Computed values

NiRhCo8 [#83] / r2SCAN+rVV10 / N(E) within ~0.4 eV of EF 0.903 states/eV per atom / spin polarization ratio near the Fermi energy -68.61 % / largest local magnetic moment (spin contribution) 1.995 Bohr magnetons / mixing energy relative to RhCo4 and NiCo4 in the I4/m structure 4.586 meV atom⁻¹
RhB [I4/mmm] / HSE06 / N(E) within ~0.4 eV of EF 0.239 states/eV per atom / Γ-point frequency of the computational cell's topmost phonon branch 697.3 1/cm
Rh10SnPb [#12] / LDA / N(E) within ~0.4 eV of EF 1.190 states/eV per atom
Ni2Ta4S11O [#8] / r2SCAN+rVV10 / N(E) within ~0.4 eV of EF 0.409 states/eV per atom
TaAu [#123], superlattice with a 3 + 3 repeat / rMS-RPBEl / N(E) within ~0.4 eV of EF 0.566 states/eV per atom
ordered W2Si0.25Ge0.75 [#89] / TM / N(E) within ~0.4 eV of EF 0.635 states/eV per atom
CuAl2-type Ta2Ni / LDA / N(E) within ~0.4 eV of EF 0.940 states/eV per atom
Mg6NbV2Pb3 [#12] / r2SCAN+rVV10 / N(E) within ~0.4 eV of EF 0.384 states/eV per atom / spin polarization ratio near the Fermi energy 3.21 % / largest local magnetic moment (spin contribution) 2.727 Bohr magnetons
ordered CaZn2Si0.5Ge1.5 [#38] / r2SCAN / N(E) within ~0.4 eV of EF 0.226 states/eV per atom / Γ-point frequency of the computational cell's topmost phonon branch 364.0 1/cm
Y6InBiCO [#216] / WC / N(E) within ~0.4 eV of EF 0.649 states/eV per atom
Ti3Mo [#74] / WC / N(E) within ~0.4 eV of EF 1.418 states/eV per atom
NiTeO [P4/nmm] / PBEsol / N(E) within ~0.4 eV of EF 0.754 states/eV per atom
Sr4Pt [#10] / r2SCAN / N(E) within ~0.4 eV of EF 0.759 states/eV per atom
Ni3Ga [#221] / PBEsol / N(E) within ~0.4 eV of EF 1.015 states/eV per atom / spin polarization ratio near the Fermi energy -27.29 % / Γ-point frequency of the computational cell's topmost phonon branch 298.1 1/cm / largest local magnetic moment (spin contribution) 0.276 Bohr magnetons
Sn5Ge4Pb3 [#156] / LAK / N(E) within ~0.4 eV of EF 0.123 states/eV per atom
ordered Ta0.5Nb0.5PtZn4 [#12] / rev-vdW-DF2 / N(E) within ~0.4 eV of EF 0.561 states/eV per atom
Ta3NbMo2C6 [P3m1] / PBEsol / N(E) within ~0.4 eV of EF 0.404 states/eV per atom / Hill-averaged shear modulus GH 211.9 GPa / VRH-averaged elastic modulus E 527.3 GPa / stiffness matrix element C11 607.1 GPa / stiffness matrix element C12 189.0 GPa / stiffness matrix element C13 234.8 GPa
ordered In3Se1.5S0.5 [#6] / N12 / N(E) within ~0.4 eV of EF 0.227 states/eV per atom / mixing energy relative to In3Se2 and In3S2 in the R-3m structure 3.639 meV atom⁻¹
Ga4P3N [Pm-3m] / r2SCAN / N(E) within ~0.4 eV of EF 0.425 states/eV per atom / Γ-point frequency of the computational cell's topmost phonon branch 331.5 1/cm
ordered LaNi4Si0.5Ge0.5 [#71] / optB88-vdW / N(E) within ~0.4 eV of EF 0.636 states/eV per atom
Hf3NbSn2 [Amm2] / PBEsol (remark: doubtful: it relaxed to a cell whose proportions differ from the given one's by over 8%) / N(E) within ~0.4 eV of EF 0.769 states/eV per atom / Hill-averaged shear modulus GH 48.98 GPa / VRH-averaged elastic modulus E 130.6 GPa / Γ-point frequency of the computational cell's topmost phonon branch 191.6 1/cm / mixing energy relative to Nb2Sn and Hf2Sn in the I4/mmm structure 25.26 meV atom⁻¹ / Voigt-Reuss-Hill Poisson ratio ν_VRH 0.333
Sr2Ru4Si2AsP [Amm2] / LDA / N(E) within ~0.4 eV of EF 0.442 states/eV per atom / mixing energy relative to SrRu2SiP and SrRu2SiAs in the I4mm structure 0.033 meV atom⁻¹
Hf2Ge [#140] / r2SCAN+rVV10 / N(E) within ~0.4 eV of EF 0.372 states/eV per atom
CoIrNi4Cu2 [#139] / r2SCAN / N(E) within ~0.4 eV of EF 0.813 states/eV per atom / spin polarization ratio near the Fermi energy -45.04 % / Γ-point frequency of the computational cell's topmost phonon branch 278.3 1/cm / largest local magnetic moment (spin contribution) 2.059 Bohr magnetons / mixing energy relative to CoNi2Cu and IrNi2Cu in the P4/mmm structure -24.66 meV atom⁻¹